{"compound": "CuS2Y", "space_group": "Pnma", "method": "r2SCAN", "E_form [eV atom⁻¹]": -1.6}
{"compound": "Br2Sn", "space_group": "C2/m", "lab value": "Br2Sn (Pnma): formation enthalpy = -63.6 kcal/mol (single crystal, 298 K)", "method": "r²SCAN+rVV10", "E_form [eV atom⁻¹]": -0.8}
{"compound": "B6C5W8", "space_group": "R-3m", "method": "r2SCAN", "E_form [eV atom⁻¹]": -0.2}
{"compound": "Bi3F12Sb", "space_group": "Pm", "method": "r2SCAN", "E_form [eV atom⁻¹]": -2.6}
{"compound": "CSi", "space_group": "Pbca", "lab value": "CSi (3C, F-43m): formation enthalpy = -62.7 kJ/mol, or -0.325 eV/atom (298 K)", "method": "PBE", "E_form [eV atom⁻¹]": -0.1}
{"compound": "Na5Sn6", "space_group": "P1", "method": "r2SCAN", "E_form [eV atom⁻¹]": -0.2}
{"compound": "F5FeIK3", "space_group": "P4/m", "method": "r²SCAN+U", "E_form [eV atom⁻¹]": -2.4}
{"compound": "Sc3Cr2Si3", "space_group": "Cmcm", "method": "r2SCAN", "E_form [eV atom⁻¹]": -0.6}
{"compound": "TlAuSe", "space_group": "Cmme", "method": "r²SCAN+rVV10", "E_form [eV atom⁻¹]": -0.2}
{"compound": "FeGa3O6", "space_group": "Cm", "method": "r2SCAN", "E_form [eV atom⁻¹]": -1.9}
{"compound": "AgUF6", "space_group": "P42/m", "method": "PBEsol", "E_form [eV atom⁻¹]": -2.8}
{"compound": "CoF3", "space_group": "C2", "lab value": "CoF3 (R-3c): formation enthalpy = -193.8 kcal/mol (298 K)", "method": "r2SCAN", "E_form [eV atom⁻¹]": -2.1}
{"compound": "MgRbSb", "space_group": "P-6m2", "method": "r²SCAN+rVV10", "E_form [eV atom⁻¹]": -0.6}
{"compound": "La3Sb2Te4", "space_group": "Pmmn", "method": "r2SCAN", "E_form [eV atom⁻¹]": -1.5}
{"compound": "BaCo2O4", "space_group": "Cmc21", "method": "HSE06", "E_form [eV atom⁻¹]": -1.8}
{"compound": "KYbMg2O4", "space_group": "P4/mmm", "method": "r2SCAN", "E_form [eV atom⁻¹]": -2.5}